We ran rev-vdW-DF2 on Sc3Zr2N4 [P-3m1] and found that its density is 5.26 g/cm³, its energy above competing phases is 48 meV/atom and its states at Fermi level is 0.48 per eV per atom.
We ran r2SCAN on tetragonal IrZnSr$_2$O$_6$ [#87] and found that its density is 7.10 g/cm³, its energy above competing phases is -28 meV/atom and its cohesive energy is 4.91 eV/atom.
When orthorhombic MgLiAsO$_4$ [#62] is calculated with r2SCAN+U, the density is 3.75 g/cm³ and the energy above competing phases is 3 meV/atom.
We ran r2SCAN+U on triclinic Mo$_2$MgLa$_4$O$_{12}$ [#2] and found that its density is 6.17 g/cm³ and its energy above competing phases is 47 meV/atom.
When trigonal Ga$_2$Mg$_2$Se$_4$S [#164] is calculated with rev-vdW-DF2, the density is 4.31 g/cm³ and the energy above competing phases is 24 meV/atom.
When monoclinic Ru$_2$Tb$_5$O$_{12}$ [#12] is calculated with r2SCAN, the density is 7.84 g/cm³ and the energy above competing phases is -31 meV/atom.
We ran r2SCAN on rhombohedral Al$_3$ZnPd$_4$ [#166] and found that its density is 8.40 g/cm³, its energy above competing phases is 21 meV/atom, its cohesive energy is 4.40 eV/atom and its states at Fermi level is 0.33 per eV per atom.
When rhombohedral Sn$_2$Nb$_3$Ti$_3$ [#155] (spin-unpolarized) is calculated with r2SCAN, the density is 7.50 g/cm³, the cohesive energy is 5.26 eV/atom and the states at Fermi level is 1.462 per eV per atom.